Simulation summary

We ran PET-OMat-S (machine-learned potential) on the W-Mo-Ru-Co compound WMoRuCo$_5$ (space group C2, No. 5) (-1.6% axial strain in the [010] direction) and found that its cell volume per atom is 12 Å³ per atom.
We ran DFT (LDA) on Ge$_4$Si$_7$C (space group P3m1, No. 156) (biaxial ε$_∥$ = -1.5%, (0001) plane) and found that its cell volume per atom is 18 Å³ per atom.
When HfZrTi$_6$N$_8$ (hafnium zirconium titanium nitride) (space group Fmmm, No. 69) is calculated with DFT-PBEsol, the mean density of states in a window of roughly ±0.4 eV centred on E$_F$ is 0.394 states/eV per atom.
We ran HSEsol on Mn$_6$GaGe (manganese gallium germanide) (space group P4/mmm, No. 123) (ε$_{biax}$ = +2% in the (100) plane, all other strains zero) and found that its theoretical E$_g$ is 0.0 eV.
We ran DFT-PBEsol on the Au-Pd-In compound Au$_2$PdIn (space group I4/mmm, No. 139) and found that its cell volume per atom is 17 Å³ per atom.
When ZnSiSbAs (space group I2$_1$2$_1$2$_1$, No. 24) is calculated with MACE-MPA-0 (machine-learned potential), the bulk modulus B is 60 GPa.
We ran HSEsol on GdNiO2 (space group P4/mmm) (at 8 GPa) and found that its theoretical E$_g$ is 0.0 eV.
When TaTi2C (space group Cmmm) is calculated with RPA@r2SCAN, the E$_f$ is -0.4 eV/atom.
When CaGaAsO (space group P63mc) (+2.25% shear strain between [0001] and [1-100]) is calculated with HISS (remark: doubtful), the effective mass of electrons is 0.27 m0.
We ran DFT-PBEsol on the Cu-Co-Ni compound Cu$_3$Co$_4$Ni$_5$ (space group Pmm2, No. 25) and found that its magnetic moment is 0.8 μ_B/atom.
We ran hybrid DFT (HSE06) on NiAl4 (space group I4/m) (+1.2% biaxial strain in the (001) plane) and found that its mean density of states in a window of roughly ±0.2 eV centred on E$_F$ is 0.336 states/eV per atom, its strain energy per atom is 2.062 meV/atom and its mean in-plane stress (negative in compression) is 2.052 GPa.
We ran DFT (LDA) on CsAsCl6 (space group F-43m) and found that its E$_f$ is -1.3 eV/atom.